{"compound": "amorphous InGaZnO4 of low density (4.75 g/cm³)", "system": "O atom (neighbours Ga at 1.88 Å (which has 4 O), In at 2.14 Å (5 O), In at 2.19 Å (5 O)), defect-free, quenched sample 4, 1 eV broadening, energy scale calibrated to ZnO's measured peak", "method": "r²SCAN with half a core hole", "remark": "not checked against measurements; a learned potential made the glass", "oxygen K-edge photoabsorption cross section at peak 1 of 4 [Mb]": 0.93, "cross section at the 2nd of 4 maxima in the O K-edge NEXAFS [Mb]": 1.13, "O K-edge XAS peak height (absolute cross section, 3rd of 4 peaks) [Mb]": 0.99, "O K-edge XAS intensity at the top of peak 4 of 4 (as a cross section) [Mb]": 0.52}